Relaxed structures from a DFT study of CH3OH adsorbed on Ru(0001) precovered with 2.9 CH2CHCH2 per nm²

They can include metastable forms and reference structures, such as a clean host or a free molecule. Learned potentials proposed many of the starting structures, and made any amorphous part.

A slab (C10H19ORu64), relaxed in rev-vdW-DF2 with the first 32 atoms held:
94
Lattice="10.8425 0 0 -5.4212 9.3898 0 0 0 25" pbc="T T F"
Ru 0 1.565 6
Ru 2.711 1.565 6
Ru 5.421 1.565 6
Ru 8.132 1.565 6
Ru -1.355 3.912 6
Ru 1.355 3.912 6
Ru 4.066 3.912 6
Ru 6.777 3.912 6
Ru -2.711 6.26 6
Ru 0 6.26 6
Ru 2.711 6.26 6
Ru 5.421 6.26 6
Ru -4.066 8.607 6
Ru -1.355 8.607 6
Ru 1.355 8.607 6
Ru 4.066 8.607 6
Ru 1.355 0.783 8.138
Ru 4.066 0.783 8.138
Ru 6.777 0.783 8.138
Ru 9.487 0.783 8.138
Ru 0 3.13 8.138
Ru 2.711 3.13 8.138
Ru 5.421 3.13 8.138
Ru 8.132 3.13 8.138
Ru -1.355 5.477 8.138
Ru 1.355 5.477 8.138
Ru 4.066 5.477 8.138
Ru 6.777 5.477 8.138
Ru -2.711 7.825 8.138
Ru 0 7.825 8.138
Ru 2.711 7.825 8.138
Ru 5.421 7.825 8.138
Ru 4.082 3.909 10.228
Ru -2.706 6.26 10.246
Ru -0.005 1.563 10.258
Ru 2.705 1.554 10.266
Ru 5.423 1.567 10.278
Ru 8.142 1.555 10.267
Ru -1.344 3.903 10.258
Ru 1.353 3.892 10.261
Ru 6.781 3.912 10.283
Ru 5.427 6.249 10.293
Ru -0.004 6.262 10.259
Ru 2.71 6.266 10.283
Ru -4.058 8.601 10.279
Ru -1.353 8.6 10.291
Ru 1.359 8.599 10.253
Ru 4.069 8.601 10.256
Ru 1.369 0.761 12.305
Ru 6.761 0.791 12.302
Ru 5.454 3.111 12.315
Ru 8.124 3.099 12.306
Ru 4.062 5.444 12.316
Ru 1.313 5.468 12.329
Ru 0.011 7.834 12.31
Ru 5.421 7.841 12.324
Ru -2.732 7.851 12.345
Ru 4.083 0.755 12.357
Ru 9.505 0.812 12.394
Ru 2.738 3.114 12.364
Ru 0.032 3.177 12.376
Ru -1.385 5.486 12.362
Ru 6.74 5.485 12.412
Ru 2.695 7.825 12.389
C 0.978 4.069 14.223
C 3.514 3.855 14.294
H 1.136 5.193 14.337
H 3.604 4.963 14.407
C -3.047 6.136 14.422
H 5.009 8.196 14.447
C 4.034 8.74 14.389
H 3.102 0.085 14.527
C 2.197 3.301 14.464
C -1.748 5.498 14.492
H -3.072 7.243 14.53
C 2.843 7.939 14.546
C 9.53 0.773 14.565
C 6.557 5.448 14.586
O 3.86 0.698 14.712
H 4.348 3.314 14.755
H -0.355 1.176 14.909
H 0.12 3.828 14.866
H -1.79 4.479 14.899
H 5.694 6.022 14.934
H 8.654 1.257 15.011
H 2.112 2.347 14.991
H 6.607 4.428 14.984
H -0.955 6.101 14.952
H 2.997 6.935 14.953
H -0.296 8.444 15.05
H 1.992 8.453 15.004
C 4.844 0.019 15.51
H 5.729 0.669 15.536
H -0.962 9.251 16.529

A slab (C10H19ORu64), relaxed in rev-vdW-DF2 with the first 32 atoms held:
94
Lattice="10.8425 0 0 -5.4212 9.3898 0 0 0 25" pbc="T T F"
Ru 0 1.565 6
Ru 2.711 1.565 6
Ru 5.421 1.565 6
Ru 8.132 1.565 6
Ru -1.355 3.912 6
Ru 1.355 3.912 6
Ru 4.066 3.912 6
Ru 6.777 3.912 6
Ru -2.711 6.26 6
Ru 0 6.26 6
Ru 2.711 6.26 6
Ru 5.421 6.26 6
Ru -4.066 8.607 6
Ru -1.355 8.607 6
Ru 1.355 8.607 6
Ru 4.066 8.607 6
Ru 1.355 0.783 8.138
Ru 4.066 0.783 8.138
Ru 6.777 0.783 8.138
Ru 9.487 0.783 8.138
Ru 0 3.13 8.138
Ru 2.711 3.13 8.138
Ru 5.421 3.13 8.138
Ru 8.132 3.13 8.138
Ru -1.355 5.477 8.138
Ru 1.355 5.477 8.138
Ru 4.066 5.477 8.138
Ru 6.777 5.477 8.138
Ru -2.711 7.825 8.138
Ru 0 7.825 8.138
Ru 2.711 7.825 8.138
Ru 5.421 7.825 8.138
Ru -1.334 3.913 10.249
Ru 8.138 1.549 10.258
Ru -0.008 1.566 10.29
Ru 2.72 1.562 10.26
Ru 5.43 1.568 10.27
Ru 1.371 3.92 10.284
Ru 4.068 3.899 10.26
Ru 6.774 3.916 10.269
Ru -2.703 6.26 10.272
Ru 0.006 6.258 10.272
Ru 2.71 6.263 10.255
Ru 5.433 6.262 10.273
Ru -4.061 8.6 10.259
Ru -1.356 8.61 10.273
Ru 1.363 8.607 10.27
Ru 4.073 8.607 10.277
Ru 1.364 0.768 12.317
Ru 6.768 0.798 12.308
Ru 0.041 3.076 12.346
Ru 2.734 3.148 12.315
Ru 5.398 3.147 12.322
Ru -1.366 5.459 12.325
Ru 4.091 5.457 12.305
Ru 6.741 5.486 12.325
Ru 0.008 7.83 12.321
Ru 5.413 7.811 12.318
Ru 4.096 0.797 12.388
Ru 9.522 0.839 12.382
Ru 8.109 3.158 12.371
Ru 1.384 5.467 12.388
Ru -2.71 7.801 12.384
Ru 2.733 7.853 12.393
C -1.05 2.171 14.252
C -2.436 4.305 14.256
H 1.747 0.518 14.415
H -0.128 2.815 14.406
H -1.485 4.903 14.356
C 1.431 7.097 14.37
H 0.426 7.591 14.415
C -2.697 9.358 14.374
C 8.54 2.886 14.488
C 1.433 5.665 14.544
C -2.775 7.933 14.548
C 3.902 0.776 14.55
H 5.22 5.662 14.588
C 2.561 7.964 14.555
H 7.561 4.819 14.732
H 9.955 1.256 14.846
H 3.732 1.805 14.884
H -3.731 7.53 14.899
H 2.333 8.992 14.858
H 4.753 0.294 15.046
H 7.746 2.376 15.043
H 0.523 5.234 14.973
H 2.348 5.246 14.978
H -1.906 7.459 15.022
H 3.439 7.535 15.051
H 5.5 3.528 15.263
O 5.412 5.607 15.561
C 5.13 4.28 15.99
H 4.047 4.109 16.133
H 5.64 4.127 16.951

A slab (C10H19ORu64), relaxed in rev-vdW-DF2 with the first 32 atoms held:
94
Lattice="10.8425 0 0 -5.4212 9.3898 0 0 0 25" pbc="T T F"
Ru 0 1.565 6
Ru 2.711 1.565 6
Ru 5.421 1.565 6
Ru 8.132 1.565 6
Ru -1.355 3.912 6
Ru 1.355 3.912 6
Ru 4.066 3.912 6
Ru 6.777 3.912 6
Ru -2.711 6.26 6
Ru 0 6.26 6
Ru 2.711 6.26 6
Ru 5.421 6.26 6
Ru -4.066 8.607 6
Ru -1.355 8.607 6
Ru 1.355 8.607 6
Ru 4.066 8.607 6
Ru 1.355 0.783 8.138
Ru 4.066 0.783 8.138
Ru 6.777 0.783 8.138
Ru 9.487 0.783 8.138
Ru 0 3.13 8.138
Ru 2.711 3.13 8.138
Ru 5.421 3.13 8.138
Ru 8.132 3.13 8.138
Ru -1.355 5.477 8.138
Ru 1.355 5.477 8.138
Ru 4.066 5.477 8.138
Ru 6.777 5.477 8.138
Ru -2.711 7.825 8.138
Ru 0 7.825 8.138
Ru 2.711 7.825 8.138
Ru 5.421 7.825 8.138
Ru -1.333 3.913 10.248
Ru 8.137 1.549 10.258
Ru -0.008 1.566 10.29
Ru 2.72 1.562 10.26
Ru 5.43 1.568 10.27
Ru 1.371 3.92 10.284
Ru 4.068 3.899 10.26
Ru 6.774 3.916 10.269
Ru -2.703 6.26 10.271
Ru 0.006 6.258 10.271
Ru 2.71 6.263 10.255
Ru 5.433 6.262 10.273
Ru -4.061 8.6 10.259
Ru -1.356 8.61 10.273
Ru 1.363 8.607 10.27
Ru 4.073 8.607 10.278
Ru 1.364 0.768 12.316
Ru 6.768 0.798 12.308
Ru 0.041 3.076 12.347
Ru 2.734 3.148 12.315
Ru 5.398 3.147 12.322
Ru -1.366 5.459 12.325
Ru 4.091 5.457 12.305
Ru 6.741 5.485 12.325
Ru 0.009 7.83 12.321
Ru 5.413 7.81 12.318
Ru 4.096 0.796 12.388
Ru 9.522 0.838 12.382
Ru 8.109 3.157 12.371
Ru 1.384 5.467 12.388
Ru -2.711 7.801 12.384
Ru 2.734 7.852 12.393
C -1.048 2.177 14.252
C -2.437 4.309 14.253
H 1.747 0.517 14.414
H -0.126 2.819 14.41
H -1.487 4.909 14.353
C 1.432 7.098 14.371
H 0.428 7.594 14.417
C -2.697 9.357 14.374
C 8.541 2.891 14.488
C 1.43 5.666 14.544
C -2.776 7.932 14.548
C 3.902 0.774 14.55
H 5.22 5.649 14.593
C 2.564 7.962 14.555
H 7.559 4.822 14.73
H 9.955 1.259 14.842
H 3.732 1.802 14.885
H -3.733 7.529 14.898
H 2.339 8.991 14.86
H 4.753 0.291 15.046
H 7.749 2.381 15.044
H 0.518 5.238 14.972
H 2.344 5.245 14.979
H -1.908 7.456 15.021
H 3.441 7.53 15.05
H 5.493 3.505 15.227
O 5.418 5.579 15.564
C 5.136 4.245 15.973
H 4.054 4.076 16.127
H 5.658 4.073 16.925

A slab (C10H19ORu64), relaxed in rev-vdW-DF2 with the first 32 atoms held:
94
Lattice="10.8425 0 0 -5.4212 9.3898 0 0 0 25" pbc="T T F"
Ru 0 1.565 6
Ru 2.711 1.565 6
Ru 5.421 1.565 6
Ru 8.132 1.565 6
Ru -1.355 3.912 6
Ru 1.355 3.912 6
Ru 4.066 3.912 6
Ru 6.777 3.912 6
Ru -2.711 6.26 6
Ru 0 6.26 6
Ru 2.711 6.26 6
Ru 5.421 6.26 6
Ru -4.066 8.607 6
Ru -1.355 8.607 6
Ru 1.355 8.607 6
Ru 4.066 8.607 6
Ru 1.355 0.783 8.138
Ru 4.066 0.783 8.138
Ru 6.777 0.783 8.138
Ru 9.487 0.783 8.138
Ru 0 3.13 8.138
Ru 2.711 3.13 8.138
Ru 5.421 3.13 8.138
Ru 8.132 3.13 8.138
Ru -1.355 5.477 8.138
Ru 1.355 5.477 8.138
Ru 4.066 5.477 8.138
Ru 6.777 5.477 8.138
Ru -2.711 7.825 8.138
Ru 0 7.825 8.138
Ru 2.711 7.825 8.138
Ru 5.421 7.825 8.138
Ru 0.007 1.564 10.246
Ru 6.783 3.902 10.246
Ru 2.708 1.557 10.276
Ru 5.429 1.561 10.275
Ru 8.136 1.561 10.278
Ru -1.355 3.911 10.282
Ru 1.368 3.919 10.265
Ru 4.08 3.917 10.266
Ru -2.695 6.259 10.255
Ru 0.014 6.269 10.281
Ru 2.71 6.255 10.271
Ru 5.423 6.263 10.262
Ru -4.06 8.606 10.262
Ru -1.348 8.605 10.272
Ru 1.356 8.609 10.259
Ru 4.076 8.609 10.271
Ru 4.063 0.808 12.327
Ru 0.049 3.141 12.325
Ru 5.403 3.147 12.307
Ru 2.761 3.164 12.31
Ru -1.317 5.428 12.34
Ru 1.388 5.467 12.325
Ru 4.038 5.486 12.322
Ru -2.721 7.807 12.313
Ru 2.738 7.797 12.311
Ru 5.388 7.813 12.309
Ru 1.395 0.788 12.393
Ru 6.787 0.805 12.377
Ru 9.507 0.787 12.361
Ru 8.147 3.206 12.365
Ru 6.753 5.521 12.381
Ru 0.008 7.811 12.395
C -2.377 4.39 14.255
H 4.391 0.481 14.43
C 0.259 1.527 14.358
H 0.251 2.647 14.425
H -1.503 5.109 14.372
C 6.989 6.458 14.357
C -0.04 9.352 14.367
C 6.539 0.797 14.526
C 9.821 0.869 14.496
C 7.175 5.039 14.492
H -2.954 7.101 14.484
C 1.53 0.904 14.567
H 4.051 3.405 14.557
C -0.052 7.928 14.557
H 6.093 6.897 14.813
H 2.351 1.548 14.895
H 9.026 1.487 14.921
H 6.342 1.812 14.893
H 8.707 3.531 14.9
H -0.978 7.495 14.946
H 4.439 9.257 14.947
H 7.393 0.307 15.001
H 6.386 4.452 14.975
H 0.85 7.492 15.001
H -3.904 9.305 15.039
O 4.183 3.351 15.54
H 3.97 5.446 15.625
H 2.499 4.516 16.032
C 3.601 4.523 16.111
H 3.883 4.54 17.172

A slab (C10H19ORu64), relaxed in rev-vdW-DF2 with the first 32 atoms held:
94
Lattice="10.8425 0 0 -5.4212 9.3898 0 0 0 25" pbc="T T F"
Ru 0 1.565 6
Ru 2.711 1.565 6
Ru 5.421 1.565 6
Ru 8.132 1.565 6
Ru -1.355 3.912 6
Ru 1.355 3.912 6
Ru 4.066 3.912 6
Ru 6.777 3.912 6
Ru -2.711 6.26 6
Ru 0 6.26 6
Ru 2.711 6.26 6
Ru 5.421 6.26 6
Ru -4.066 8.607 6
Ru -1.355 8.607 6
Ru 1.355 8.607 6
Ru 4.066 8.607 6
Ru 1.355 0.783 8.138
Ru 4.066 0.783 8.138
Ru 6.777 0.783 8.138
Ru 9.487 0.783 8.138
Ru 0 3.13 8.138
Ru 2.711 3.13 8.138
Ru 5.421 3.13 8.138
Ru 8.132 3.13 8.138
Ru -1.355 5.477 8.138
Ru 1.355 5.477 8.138
Ru 4.066 5.477 8.138
Ru 6.777 5.477 8.138
Ru -2.711 7.825 8.138
Ru 0 7.825 8.138
Ru 2.711 7.825 8.138
Ru 5.421 7.825 8.138
Ru 4.07 3.911 10.25
Ru -0.009 1.571 10.264
Ru 2.727 1.564 10.258
Ru 5.425 1.564 10.265
Ru 8.141 1.567 10.262
Ru -1.345 3.917 10.254
Ru 1.351 3.911 10.287
Ru 6.78 3.907 10.283
Ru -2.697 6.258 10.265
Ru 0.007 6.252 10.283
Ru 2.726 6.26 10.28
Ru 5.425 6.253 10.265
Ru -4.045 8.607 10.268
Ru -1.352 8.602 10.269
Ru 1.361 8.601 10.256
Ru 4.067 8.608 10.254
Ru 1.346 0.8 12.319
Ru 6.777 0.751 12.303
Ru 8.132 3.092 12.3
Ru 2.744 3.158 12.304
Ru 4.091 5.516 12.303
Ru 6.751 5.474 12.333
Ru 0.031 7.845 12.311
Ru 2.712 7.819 12.312
Ru 5.389 7.813 12.294
Ru 4.091 0.764 12.376
Ru 9.442 0.762 12.439
Ru 0.042 3.065 12.353
Ru 5.445 3.148 12.401
Ru -1.352 5.439 12.408
Ru 1.39 5.486 12.352
Ru -2.72 7.822 12.379
C 0.441 2.053 14.248
H 1.179 1.189 14.333
H 7.011 5.656 14.32
C -2.83 6.187 14.274
C 4.195 2.503 14.375
H 3.239 3.081 14.436
C 4.095 1.069 14.515
C 9.915 1.569 14.484
C -2.871 7.603 14.522
C 9.574 0.185 14.557
C 5.392 3.261 14.575
H 0.444 5.173 14.633
O 1.426 5.262 14.623
C -1.673 5.368 14.564
H 4.954 8.851 14.756
H 3.147 0.708 14.924
H 9.187 2.292 14.867
H 0.829 2.837 14.916
H -1.89 4.349 14.902
H 5.268 4.301 14.892
H -3.824 8.01 14.878
H 4.967 0.583 14.974
H 6.233 2.74 15.046
H -1.998 8.011 15.043
H 3.191 9.304 14.998
H -0.972 5.888 15.238
H 1.252 7.277 15.209
H 2.879 6.538 15.292
C 1.81 6.362 15.472
H 1.641 6.088 16.526
